- methylated amorphous SiO2 with 2.8 × 10¹⁴ Si-CH3/cm² and 1.4 × 10¹⁴ OH/cm² (SiOCH model), reaction [C4H9O3P]H* + MoO2Cl2 → [C4H9O3P]MoO2Cl* + HCl at a full inhibitor layer of butylphosphonic acid (bound by BuPO3H2 + OH* → PC4H10O3* + H2O; 0.7 per nm²), 1.45 nm² supercell, gas pressure 10 Pa: transition-state theory on HSE06-D3(BJ)//r²SCAN+rVV10 (remark: not checked against measurements; from a constrained structure, not a true saddle; one patch of a glass that a learned potential made; the constraint may raise the top; the slab may have a lower form; with estimated vibrations) log₁₀ of the net reaction rate per surface site (s⁻¹) at 250 °C, side reactions ignored 3.3, log₁₀ of the net reaction rate per surface site (s⁻¹) at 400 °C, side reactions ignored 2.6, log₁₀ of the net reaction rate per surface site (s⁻¹) at 550 °C, side reactions ignored 2.1